Task: estimate the B2GP-PLYP-D3(BJ)//ωB97X-D3(BJ) result for dissociative ionization of gas-phase SiFBr2 by electron impact to give SiFBr⁺ + Br + 2e⁻ (remark: not checked against measurements).
Answer: thermochemical threshold Eth(0 K) 11.84 eV

Q: What does transition-state theory on CCSD(T)//PBE0-D3(BJ) give for the gas-phase reaction SbH3 + H2O → SbH2(OH) + H2 (remark: not checked against measurements; the barrier from the reactants' complex may be much higher)?
A: The log10 of the reaction frequency per molecule (s⁻¹) in 100 Pa of co-reactant at 200 °C is -16.9, the log10 of the reaction frequency per molecule (s⁻¹) in 100 Pa of co-reactant at 300 °C is -13.3 and the log10 of the reaction frequency per molecule (s⁻¹) in 100 Pa of co-reactant at 400 °C is -10.8.

Task: estimate the rev-vdW-DF2//r2SCAN+rVV10 result for the reaction B2H6(g) → BH3* + BH3(g) (dissociative adsorption) at the two atoms of one dimer (bare Ge and bare Ge) on hydrogen-covered Si0.75Ge0.25 (001) surface with 2×1 periodicity, apart from the reaction site, with in-plane lattice constrained to silicon (ε = −1.0%) (surface cell area 2.36 nm²) (remark: not checked against measurements; one random arrangement of the alloy).
Answer: ΔE_ads before reaction (negative if bound) -0.28 eV and energy of reaction between isolated reactants and isolated products 0.70 eV

Task: estimate the ωB97M-V//ωB97X-D3(BJ) result for the fragmentation of gaseous TaH2⁺ to TaH⁺ and a neutral H atom (remark: not checked against measurements).
Answer: fragmentation energy at 0 K 2.71 eV

Q: What does GGA-PBEsol give for the band of the bend of SiH bonded to two Si (the higher in wavenumber of 2 such; one mode per cell) at the reacting site after the step H* + H* → H2(g) (with both atoms from the first of two neighbouring top atoms that aren't dimerised (SiH-H and SiH-H); each site atom also has an outer H) on H-covered Si(001)-2×1 (2.4 nm² cell) (remark: not checked against measurements; the product may have lower forms)?
A: The IR band intensity per simulation cell (electric field along the surface normal) is 0.0 km/mol.

Q: What does HSE06 (relaxed in HSE06) give for a-In-Zn-O (In:Zn = 1:3) containing an H_i defect (realization no. 1 of the 153-atom cell) (remark: a learned potential made the glass; not checked against measurements; the RPA puts such levels lower in energy)?
A: The +1/-1 charge-state transition level measured downward from the CBM (each charge at its preferred site, non-hydride configurations excluded at -1) is -1.11 eV.

Task: estimate the r²SCAN result for Na2CdSn (space group P63/mmc) (r2SCAN structure) (remark: its Fermi surface is small, so slight doping could change this greatly).
Answer: product of bulk resistivity and electron mean free path for current along a, with constant mean free path 190 ×10⁻¹⁶ Ω m², ρ₀λ product along c (constant mean free path approximation) 811 ×10⁻¹⁶ Ω m² and ρ0λ from the directionally averaged conductivity in the constant-mean-free-path approximation 255 ×10⁻¹⁶ Ω m²

Q: What does transition-state theory on r2SCAN+rVV10 give for the reaction O-H* + HfCpCl3 → O-HfCl3* + CpH (HfCpCl3 = trichloro(cyclopentadienyl)hafnium) at a full inhibitor layer of bis(dimethylamino)dimethylsilane (bound by SiMe2(NMe2)2 + H* → SiC4H12N* + C2H7N; 1.7 per nm²), less one molecule per cell, on a-HfO2 slab with 6.7 surface OH per nm² (1.19 nm² supercell, gas pressure 10 Pa) (remark: not checked against measurements; a higher saddle may lie on the way; an unconfirmed saddle; includes a rearrangement of the surface; one patch of a glass that a learned potential made; other bonds change too; with estimated vibrations)?
A: The log10 kr (reverse reaction, kr in s⁻¹) at 250 °C is 5.4.

Task: estimate the PBE0-D3(BJ) on r2SCAN+rVV10 geometries result for one CH4 molecule in amorphous Si:H at 10 at.% H concentration (cell composition H12Si108) (lowest-energy site in one cell, centered 2.25 Å from the nearest atom of the pristine glass, shortest H–H contact 2.07 Å) (remark: not checked against measurements; a learned potential made the glass).
Answer: E_sol (vs. free gas, < 0 if bound) -0.06 eV

Q: What does LAK on r2SCAN geometries give for an O atom (of a hydroxyl; neighbours In at 2.14 Å (which has 5 O), In at 2.16 Å (5 O), Zn at 2.26 Å (5 O); H at 0.984 Å; 0.98 Å from the defect) at interstitial H (charge +1; as a hydroxyl; nearest metals In at 2.6 Å, Zn at 2.6 Å, Ga at 2.7 Å, In at 2.8 Å and Zn at 2.8 Å) in a-InGaZnO4 at a low density of 5.24 g/cm³ (remark: such values missed their lab check; a learned potential made the glass)?
A: The ¹⁷O quadrupole coupling C_Q (eQV_zz/h) is -5.25 MHz and the quadrupole asymmetry parameter η is 0.69.

Q: What does r2SCAN+rVV10//rev-vdW-DF2 give for the reaction Ru(hfac)2* → Ru(hfac)* + hfac* on Ru(0001) (hfac: hexafluoroacetylacetonate) (remark: the same calculation in rev-vdW-DF2 missed its lab check)?
A: The ETS − EIS, with the adsorbed reactant as initial state is 1.18 eV.

Q: What does DFT-LDA give for polar orthorhombic (Pca21) ZrO2 with La on 3.12% of the cation sites and Nb on 3.12% of the cation sites (stress-free, one quasi-random Zr30LaNbO64 cell, single domain, axis 1 the long one and 3 along the polarization as counted from fluorite) (remark: not checked against measurements)?
A: The piezoelectric coefficient d33 is -4.0 pm/V, the piezoelectric coefficient d31 is -1.3 pm/V, the piezoelectric coefficient d32 is -2.6 pm/V, the piezoelectric coefficient d15 is -2.1 pm/V, the piezoelectric coefficient d24 is 9.8 pm/V and the effective piezoelectric coefficient d33,f of a clamped film along c is -5.44 pm/V.

Q: What does ωB97M-V/SMD//B3LYP-D4 with no outer waters give for the [InF3(H2O)4] species in an aqueous medium (seven-coordinate pentagonal bipyramid, singlet spin state)?
A: The orbital energy of the HOMO is -11.771 eV, the energy of the lowest unoccupied molecular orbital (which may be diffuse) is 0.195 eV, the gas-to-solution transfer energy (continuum solvent model) is -189.1 kJ/mol and the μ is 7.77 D.

Task: estimate the r2SCAN+rVV10 result for gadolinium-doped ZrO2, monoclinic P21/c polymorph, 6.25% cation-site substitution, 1.56% of O sites vacant as compensation (+2% biaxial strain relative to the polar phase's (111) plane, lowest-energy orientation for this phase, one Zr30Gd2O63 SQS cell) (remark: not checked against measurements).
Answer: shortest edge length of the pseudo-cubic unit cell 5.016 Å, middle pseudocubic lattice parameter 5.154 Å and largest pseudocubic lattice parameter 5.353 Å

Q: What does RPBE give for Ir(111)-supported Ta3 cluster (putative global minimum, unreacted with the surface) (remark: the same calculation in r2SCAN+rVV10 missed its lab check)?
A: The −E_form per atom of the adsorbed cluster, relative to isolated adatoms (positive = stable) is -0.36 eV, the E_(N−1) + E1 − EN (adsorbed clusters and isolated adatom) is -0.57 eV, the E_form per atom (vs. bulk metal) is 0.39 eV and the binding energy per atom relative to free atoms (positive = bound) is 7.08 eV.

Task: estimate the scalar-relativistic CCSD(T) result for the isolated neutral Ca–Nb diatomic system (different orbitals for different spins, lowest state found) (remark: unlike r2SCAN's).
Answer: net number of unpaired electrons at 1.8 Å 1

Task: estimate the ωB97X-D3(BJ) result for gaseous CoOI2⁺ (quintet, rearranged, cation of: diiodooxocobalt).
Answer: harmonic frequency 1 of 6 (lowest to highest) 108 cm-1, harmonic frequency 2 of 6 (lowest to highest) 113 cm-1, harmonic frequency 3 of 6 (lowest to highest) 161 cm-1, harmonic frequency 4 of 6 (lowest to highest) 242 cm-1, harmonic frequency 5 of 6 (lowest to highest) 537 cm-1 and harmonic frequency 6 of 6 (lowest to highest) 704 cm-1

Task: estimate the PBE0-D3(BJ)/SMD//B3LYP-D4 result for the aqueous cleavage of the Si-O bond of Si(OSiH3)F2-OSiH3 (a cluster model of SiO2) by water (3 further explicit waters, in pure water, associative path) (remark: this method missed its lab check).
Answer: effective activation Gibbs energy at 25 °C (maximum rise above the lowest preceding minimum, reactants included) 48.3 kJ/mol and log10 of the reaction rate per bond in 1/s from the Eyring equation for pure water at 25 °C 4.3

Task: estimate the a collision-limit estimate on r2SCAN-D4//PBE0-D3(BJ) result for the gas-phase reaction Mg(dmap)2 → Mg(dmap) + dmap (dmap: 1-dimethylamino-2-propoxo) (remark: not checked against measurements).
Answer: upper-bound log10 k(p→∞) at 200 °C, with k in s⁻¹ -27.7, upper-bound log10 k(p→∞) at 300 °C, with k in s⁻¹ -19.1 and upper-bound log10 k(p→∞) at 400 °C, with k in s⁻¹ -13.0

Q: What does r2SCAN+rVV10 give for the reaction O-H* + WF6 → O-WF5* + HF on TiN(111) terminated by a full O overlayer where the next N plane would sit, with one H per three O (0.93 nm² surface unit cell) (remark: not checked against measurements)?
A: The adsorbed-product state energy with respect to the isolated reactants is -0.47 eV, the ΔE, separated reactants → separated products is -0.19 eV and the desorption energy of the gaseous by-product is 0.29 eV.

Task: estimate the B2GP-PLYP-D3(BJ)//ωB97X-D3(BJ) result for fragmentation of a free MgBr molecule into Mg⁺ + Br⁻ by inelastic electron scattering (remark: not checked against measurements).
Answer: thermochemical threshold Eth(0 K) 6.97 eV

Task: estimate the r²SCAN result for W_Ga in zinc blende gallium monoarsenide.
Answer: nearest-neighbor W-As distance (charge state +1) 2.47 Å, displacement of W from the lattice site in charge state +1 0.06 Å, nearest-neighbor W-As distance (charge state -1) 2.40 Å and displacement of W from the lattice site in charge state -1 0.01 Å

Q: What does rev-vdW-DF2 give for the reaction C2H2* → 2 CH* on Si-terminated hexagonal MoSi2(10-11) (remark: a much lower path may exist)?
A: The C–C separation in the transition state of the bond undergoing scission is 2.22 Å, the ν‡ (magnitude of the imaginary frequency, fixed slab) is 315 cm-1, the q_ads(TS), net Bader charge is -2.14 e and the ZPE(TS) − ZPE(reactant state) is -0.11 eV.

Q: What does scalar-relativistic r2SCAN give for the isolated neutral Fe–La diatomic system (lowest electronic state identified)?
A: The E_HOMO at R = 0.3 Å is -2.46 eV, the E_HOMO at R = 0.35 Å is -6.31 eV, the E_HOMO at R = 0.4 Å is -5.06 eV, the E_HOMO at R = 0.45 Å is -2.88 eV, the E_HOMO at R = 0.5 Å is -3.30 eV and the E_HOMO at R = 0.6 Å is -3.34 eV.

Task: estimate the r2SCAN+rVV10 on rescaled rev-vdW-DF2 geometries result for P_Nb in NbSi2(10-12) (Si-terminated, site depth 1.2 Å) (P moves off-site on relaxation) (remark: the same calculation in rev-vdW-DF2 missed its lab check on pure metals; reference state: metastable, as a structure with a displaced host atom lies lower).
Answer: energy of segregation from the corresponding site 4.1 Å deep to this site (negative if favorable) -2.09 eV

Task: estimate the PBEsol on r2SCAN geometries result for one impact of a neutral 6.8 eV Xe atom on bare Pt(111) (incident at 30° from the normal, on a line that passes 1.38 Å from Pt at the top and 1.86 Å from Pt at the top, slab at 0 K, at the moment of the greatest force on the projectile) (remark: not checked against measurements; one trajectory, not a mean).
Answer: potential energy change ΔE_pot from the resting slab and far-off projectile 2.61 eV

Q: What does CCSD(T)//ωB97X-D3(BJ) give for the electron-induced heterolysis HfF(OH)3 → HfF(OH)2⁺ + OH⁻ in the gas phase (remark: not checked against measurements)?
A: The thermochemical threshold Eth(0 K) is 10.86 eV.

Task: estimate the PBEsol at r2SCAN's lattice result for the La_Hf–H_i center in ordered Hf0.5Zr0.5O2 (space group No. 7) (polar orthorhombic polymorph, Hf/Zr ordered in alternate (001) layers, net charge 0, local symmetry C1).
Answer: bond length r(H–O) in the defect centre 0.992 Å and d(H···O) from the defect H to the closest acceptor it faces 1.862 Å

Task: estimate the TASK on r2SCAN+rVV10 geometries result for a ferroelectric o-phase (Pca21) Hf0.5Zr0.5O2 (001) layer between two grounded W (110) contacts (8 cation planes thick, ordered alloy, bcc W strained to fit the film, abrupt single-domain model, polarization counted from cubic fluorite, with 1 O removed for each outermost cation at its top interface, polarized away from the top interface) (remark: not checked against measurements).
Answer: electric field in the film perpendicular to the interfaces (positive in the polarisation direction) 2.7 MV/cm

Q: What does harmonic transition-state theory on r2SCAN+rVV10//rev-vdW-DF2 give for the reaction AlH(CH3)2Br* + ScBr2* → Al(CH3)2Br* + ScHBr2* on Al/Sc-terminated Al3Sc(111) (remark: the same calculation in rev-vdW-DF2 missed its lab check on barriers; the saddle is only one stage's, and another may be higher; the barrier may be too low, as DFT didn't follow the whole path; DFT didn't follow the whole path)?
A: The log10 k_fwd (s⁻¹ per site, unit coverages) at 200 °C is 13.0, the log10 k_fwd (s⁻¹ per site, unit coverages) at 300 °C is 13.1, the log10 k_fwd (s⁻¹ per site, unit coverages) at 400 °C is 13.0 and the log10(k_rev/s⁻¹) at 300 °C, per site at unit coverages is 11.8.

Task: estimate the LAK on r2SCAN geometries result for an O atom (of a hydroxyl; neighbours Ga at 1.89 Å (which has 4 O), Ga at 1.95 Å (5 O); H at 0.974 Å; 0.97 Å from the defect) at interstitial H (charge -1; as a hydroxyl; nearest metals Ga at 2.5 Å, Ga at 2.5 Å, Ga at 2.6 Å, Ga at 2.7 Å and Ga at 2.7 Å) in a-Ga2O3 (remark: such values missed their lab check; a learned potential made the glass; metals trap two of the electrons, and in HSE06 such forms are almost never as stable as charge +1; includes a lasting rearrangement of the glass).
Answer: ¹⁷O quadrupole coupling C_Q (eQV_zz/h) 7.27 MHz and quadrupole asymmetry parameter η 0.86

Q: What does r2SCAN-D4//ωB97X-D3(BJ) give for gaseous Co(EtCp)2 (name: bis(ethylcyclopentadienyl)cobalt) (remark: the double hybrid and the other functionals disagree)?
A: The vertical IE is 5.19 eV and the adiabatic ionisation potential (AIP) is 4.96 eV.